Simulation summary

CrPd6Au2 (space group C2/m) | HSE06 hybrid DFT (remark: not the ground state) | density of states within about 0.2 eV of the Fermi energy: 0.403 states/eV per atom | DOS spin polarization near E_F: 26.28 % | maximum local spin moment: 3.667 Bohr magnetons
Pt5Zn (space group P4/mmm) | r2SCAN meta-GGA | a: 2.776 Å | c-axis length: 11.62 Å | crystallographic density D_x: 19.30 g/cm3 | mean NN distance: 2.719 Å